Simulation summary

CsHSO4 (P21/c) was studied in r2SCAN with spin–orbit coupling, where its valence spin splitting equals 0.00 meV, its valence spin splitting coefficient α equals 0.00 eV Å, its conduction spin splitting equals 0.00 meV and its conduction spin splitting coefficient α equals 0.00 eV Å. PaGeO₄Cl (C2/m, no. 12) was studied in r2SCAN with spin–orbit coupling, where its valence spin splitting equals 0.00 meV, its valence spin splitting coefficient α equals 0.00 eV Å, its conduction spin splitting equals 0.00 meV and its conduction spin splitting coefficient α equals 0.00 eV Å. Ba3In2Te6 (C2/c) was studied in r2SCAN with spin–orbit coupling, where its valence spin splitting equals 0.00 meV, its valence spin splitting coefficient α equals 0.00 eV Å, its conduction spin splitting equals 0.00 meV and its conduction spin splitting coefficient α equals 0.00 eV Å. Within r2SCAN with spin–orbit coupling, PdMoN₄H₁₂O₄ (I4₁/amd, no. 141) is found to have a valence spin splitting of 0.00 meV, a valence spin splitting coefficient α of 0.00 eV Å, a conduction spin splitting of 0.00 meV and a conduction spin splitting coefficient α of 0.00 eV Å. yttrium metaphosphate (Cc, no. 9) was studied in r2SCAN with spin–orbit coupling, where its valence spin splitting equals 1 meV and its conduction spin splitting equals 0.00 meV. AsCl5 (Pmmn) was studied in r2SCAN with spin–orbit coupling, where its valence spin splitting equals 0.00 meV, its valence spin splitting coefficient α equals 0.00 eV Å, its conduction spin splitting equals 0.00 meV and its conduction spin splitting coefficient α equals 0.00 eV Å. Within r2SCAN with spin–orbit coupling, Zn₂CaCs₂S₄ (C2/m, no. 12) is found to have a valence spin splitting of 0.00 meV, a valence spin splitting coefficient α of 0.00 eV Å, a conduction spin splitting of 0.00 meV and a conduction spin splitting coefficient α of 0.00 eV Å. Within r2SCAN with spin–orbit coupling, C₇H₁₁Cl₃O (P1̄, no. 2) is found to have a valence spin splitting of 0.00 meV, a valence spin splitting coefficient α of 0.00 eV Å, a conduction spin splitting of 0.00 meV and a conduction spin splitting coefficient α of 0.00 eV Å. Within r2SCAN with spin–orbit coupling, C₅H₈N₂O (P1̄, no. 2) is found to have a valence spin splitting of 0.00 meV, a valence spin splitting coefficient α of 0.00 eV Å, a conduction spin splitting of 0.00 meV and a conduction spin splitting coefficient α of 0.00 eV Å. Within r2SCAN with spin–orbit coupling, ScLa₃Se₆ (Cmc2₁, no. 36) is found to have a valence spin splitting of 12 meV, a valence spin splitting coefficient α of 0.10 eV Å and a conduction spin splitting of 4 meV. VCu₂NaSe₄ (P4̄2m, no. 111) was studied in r2SCAN with spin–orbit coupling, where its valence spin splitting equals 0.00 meV and its conduction spin splitting equals 0.00 meV. Within r2SCAN with spin–orbit coupling, orthorhombic beryllium silicon nitride (Pna2₁, no. 33) is found to have a valence spin splitting of 1 meV, a valence spin splitting coefficient α of 0.05 eV Å and a conduction spin splitting of 1 meV.